Calculated properties

## OsHf5Sb2 [I4/mcm, tetragonal]
r2SCAN results
bulk modulus B: 127 GPa

## CuHg2BS4 [I-4], (100) surface
r2SCAN results
ionization potential: 5.09 eV

## NiYC2 [Amm2, orthorhombic], (1 1 1) surface plane, non-spin-polarized
r2SCAN results
surface formation energy: 1.50 J m⁻²

## Hf5Ge3N [P63/mcm], no spin
r2SCAN results
ΔH_f: -1.06 eV atom⁻¹

## ZnLa2O4 [Cmce, orthorhombic]
r2SCAN results
magnetic moment: 0.00 Bohr magnetons per atom

## sodium aluminum carbonate hydroxide [Imma, orthorhombic]
r2SCAN results
STH level depth: 2.58 eV
hole self-trapping energy: 1.195 eV

## PtBa8O2 [C2/m, monoclinic]
r²SCAN (on a learned potential's structures, which DFT didn't relax again where its forces were small, with any size correction from that potential's own relaxations) results
copper interstitial migration energy along the most favorable pathway: 0.429 eV

## GaFe8 [I4/mmm, tetragonal], (1 0 0) surface plane
r2SCAN results
surface formation energy: 2.23 J m⁻²

## perovskite CaZrS3 [Pnma], (010) surface
HSE06, as a correction to r²SCAN+rVV10 results
remark: from the mean of two faces 1.5 eV apart; about 0.9 eV more on a face of like energy
E_vac − E_VBM (HSE06): 6.00 eV
depth of the HSE06 conduction band minimum below the vacuum level: 3.98 eV

## Ti2NbC3 [P-3m1]
r2SCAN results
ΔH_f: -0.89 eV atom⁻¹

## smithsonite (zinc(II) carbonate) [R-3c, rhombohedral]
DD-r²SCANH with spin-orbit coupling results
smallest vertical gap relative to the band gap E_g, both from DD-r2SCANH: 0.95 eV

## Ru3CoCa2B4 [C2, monoclinic]
r2SCAN results
magnetic moment: 0.00 Bohr magnetons per atom

## Y12Pd5In [Immm], (100) surface
r2SCAN results
E_vac − E_F: 2.91 eV

## BiTiNbO6 [Pna21], (001) surface
r2SCAN results
surface formation energy: 0.79 J m⁻²

## Sc3GaO6 [Ia-3]
HSE06 results
volume per atom: 11.4 A^3/atom

## Ti12Zr3HfBa16O48 [I4mm, tetragonal]
HSE06 results
magnetic moment: 0.00 Bohr magnetons per atom

## AlMoHf2 [P4/mmm, tetragonal]
r2SCAN results
lowest antisite pair formation energy: 0.73 eV

## stannite SnBeCu2S4
r²SCAN, Reuss's bound at 300 K results
Reuss bulk modulus K_R at 300 K (r2SCAN): 78.7 GPa

## MoO(PO4) [Cc]
r²SCAN+U results
magnetic moment: 0.00 Bohr magnetons per atom

## ZnBeGe2As4 [I-42m, tetragonal], (1 0 2) surface plane
r2SCAN results
r2SCAN energy change on adsorption of CO2 without dissociation: -0.17 eV

## cinnabar (mercuric sulfide), interstitial F
r²SCAN+rVV10, against HSE06's band edges results
donor ionisation energy (E_C − E_D): 1.44 eV
energy of the defect's acceptor level (E_VBM = 0): 0.77 eV
energy separation between the deepest defect level and the nearest band edge: 0.77 eV

## ZnCu2SiSe3S [Cm, monoclinic]
an optimally tuned hybrid (PBE-based, with a spin-orbit correction) results
calculated E_g^dir − E_g (optimally tuned hybrid): 0.00 eV

## Ni9Mn2Nb [P4/mmm, tetragonal], (1 0 0) surface plane
r2SCAN results
surface formation energy: 2.49 J m⁻²

## Sr5Sn2Bi [I4/mcm]
r²SCAN+rVV10 results
density: 4.95 g/cm³
cohesive energy per atom: 3.29 eV atom⁻¹